Simulation summary

1. AlN(10-10) with 1 ML of OH on Al and 1 ML of H on N (1 ML = one per top-layer atom of that element), surface O atom (bonded to 2 H and Al; donating an H bond to F, donating an H bond to O; 0.1 Å above the adsorbate-free surface's top heavy atom) beside intact adsorbed WF6, at a coverage of 1.08/nm²: r2SCAN+rVV10 (remark: the surface is metastable, as it has a lower form; partly dissociated, with a bond stretched by over 18%; at best metastable, as a reacted form is lower; a bond of the surface opens) shortest bond length O-H 0.99 Å, longest bond length O-H 1.04 Å, bond length O-Al 1.85 Å, hydrogen-bond length from H to its acceptor (donated to F) 1.56 Å, hydrogen-bond length from H to its acceptor (donated to O) 1.45 Å
2. hydroxylated wurtzite ZnO(0001) (5.6 bridging OH/nm²), surface O atom (bonded to 2 H and Zn; donating an H bond to O; 0.6 Å above the adsorbate-free surface's top heavy atom) beside reacted TaCl5 (split into Cl4Ta (on O and Zn) and Cl (on Zn)), at a coverage of 0.92/nm²: r2SCAN+rVV10 (remark: the slab has an unscreened polarization field; other products may be lower) shortest bond length O-H 0.97 Å, longest bond length O-H 0.99 Å, bond length O-Zn 2.08 Å, hydrogen-bond length from H to its acceptor (donated to O) 1.80 Å